First-principles data

GaMoO4F [P4/nmm, tetragonal]
functional: PBEsol
lowest Γ-point phonon frequency excluding acoustic modes (imaginary reported as negative): -73.72 cm⁻¹

(11-20) RbPtO6I surface [P312, trigonal], 5.2 Å thick layer
functional: TM
electron affinity (EA): 4.48 eV

RbK2Nb3O9 [P3m1, trigonal]
functional: SevenNet-0+D3(BJ) (machine-learned potential)
isotropic shear modulus μ (Hill approximation): 29.55 GPa
polycrystalline Young's modulus (Hill): 81.88 GPa
highest Gamma-point phonon wavenumber of the calculated cell: 858.7 cm⁻¹
enthalpy of mixing ΔH_mix from the R3m end members KNbO3 and RbNbO3: 0.653 meV per atom
Voigt-Reuss-Hill Poisson ratio ν_VRH: 0.385
longitudinal wave velocity of the polycrystalline aggregate: 5.743 km/s

In2Po5 [C2/m, monoclinic], 2D sheet, layer count 1
functional: HSE06+D3
average nearest-neighbor distance: 2.904 Å
height difference Δz between the highest and lowest atoms: 4.307 Å
length of lattice vector a: 4.452 Å
lattice parameter b: 17.07 Å

(110) MnIr4 surface [I4/m, tetragonal], 12.7 Å thick layer
functional: PBEsol
remark: not the ground state
E_vac − EF: 5.16 eV

HfSiO4 [I4_1/amd, tetragonal], W-on-Si substitution, 1-in-8 replacement
functional: HSE06
calculated width of the largest electronic gap close to EF: 3.432 eV
calculated energy separation between the highest filled and lowest empty states: 2.290 eV
net μ_spin per cell: 2 μB
measured: undoped HfSiO4 (amorphous): band gap 6.0 eV

Y5Pd2Ag [Fmmm, orthorhombic], neutral Ag monovacancy, 32-atom supercell, elemental reference states
functional: PET-OMAD-S (machine-learned potential)
formation energy: 1.61 eV

TiRhPtZn [I-4m2, tetragonal]
functional: vdW-DF2
remark: doubtful: it includes the strain energy of another functional's geometry
ΔEf: -0.66 eV/atom

(110) Ag3Cu7 surface [P4/mmm, tetragonal], 8.0 Å thick layer
functional: r2SCAN+rVV10
remark: doubtful
E_vac − EF: 4.68 eV

(100) ramsdellite TiO2 surface, 18.8 Å thick layer
functional: OFR2
remark: doubtful: it includes the strain energy of another functional's geometry
E_surf: 0.68 J m-2
measured: TiO2 (rutile, P42/mnm): mean surface energy 2.2 J/m² (calorimetry)

Cd4SeSPo2 [I-4, tetragonal]
functional: PET-MAD-S 1.6 (machine-learned potential)
B0: 43 GPa

(010) double perovskite Ca2CoTeO6 surface, 5.6 Å thick layer
functional: r2SCAN
VBM depth below vacuum: 5.55 eV

(001) NiCuAl surface [Cmcm, orthorhombic], 9.5 Å thick layer
functional: HSE12s
D(E) averaged from about 0.2 eV below to about 0.2 eV above EF: 0.309 states/eV per atom

Zr4Pd3PtSnGeSi2 [Cm, monoclinic]
functional: HSE06
me*: 0.55 m_0

Hf2ZrSn2Se10 [P-1, triclinic], S-on-Se substitution (next to 1 Hf and 2 Sn), 1-in-20 replacement
functional: PET-OMat-S (machine-learned potential)
remark: doubtful: it includes the strain energy of another functional's geometry
ΔE_sub: -0.11 eV

ZrCoNiZn [F-43m]
functional: MACE-MPA-0 (machine-learned potential)
remark: without LO-TO splitting
highest Γ-point phonon frequency: 211 cm⁻¹

(100) GaAl4PSb4 surface [Imm2, orthorhombic], 6.4 Å thick layer
functional: HISS
VBM depth below vacuum: 5.66 eV

Ti3W [Cmcm], neutral Ti vacancy (14-fold site), 32-atom cell
functional: r2SCAN+rVV10
D(E) averaged from about 0.4 eV below to about 0.4 eV above EF: 1.373 states/eV per atom

BaCuPd2O4 [Ama2, orthorhombic]
functional: MACE-MPA-0 (machine-learned potential)
vt (polycrystal): 2.742 km/s
elastic Debye temperature θD: 384.5 K

(11-20) ordered Ba0.5Ca0.5S surface [P6_3/mmc, hexagonal], 4.2 Å thick layer
functional: HISS
calculated band gap Eg: 3.52 eV

NpNi2 [Fd-3m], Fe substituting for Ni, 25% Fe
functional: LDA+SOC
remark: doubtful: the run may have ended in a false, metastable or unconverged electronic or spin state
D(E) averaged from about 0.4 eV below to about 0.4 eV above EF: 2.400 states/eV per atom
net μ_spin per cell: 0.001 μB
maximum atom-resolved spin moment: 0.012 μB

(110) GeSi2 surface [I4_1/amd, tetragonal], film thickness: 6.9 Å, termination: H
functional: HISS
electron affinity (EA): 3.19 eV

KCaClBr2 [Cmcm], (110) surface, 12.1 Å film
functional: PBEsol
electron affinity (EA): 2.30 eV

SnGe11 [Pm, monoclinic], neutral Ge monovacancy (site 4 of 11), 24-site supercell, μ_Sn at the Sn-rich limit
functional: r2SCAN
remark: doubtful: a label or description may not fit the structure that was computed
formation energy: 1.79 eV